With r²SCAN+rVV10, we obtain for Hf2S (dihafnium sulfide) [P6_3/mmc] a net spin moment of 0.00 μB/atom.